polar orthorhombic (Pca21) ZrO2 with Sr on 3.12% of the cation sites and compensating vacancies on 1.56% of the O sites, (111) film at +1% biaxial strain, one quasi-random Zr31SrO63 cell, uniform polarization reversal with the polar and spacer layers swapping roles by r2SCAN+rVV10 (remark: not checked against measurements) -> transition-state energy for polarization switching, relative to the initial polar state 40.3 meV per formula unit, total energy change on polarization reversal with the dopant configuration frozen 16.9 meV per formula unit, half the switched polarization along c 46.8 μC/cm2, Ps (⊥ film plane) 26.9 μC/cm2
polar o-phase ZrO2 with Ge replacing 12.5% of the cations plane by plane, in adjacent cation planes normal to its a axis, Zr28Ge4O64 cell relaxed to zero stress, spatially uniform P reversal passing through the tetragonal configuration by r2SCAN+rVV10 (remark: not checked against measurements) -> transition-state energy for polarization switching, relative to the initial polar state 47.1 meV per formula unit, total energy change on polarization reversal with the dopant configuration frozen 2.5 meV per formula unit, half the switched polarization along c 37.3 μC/cm2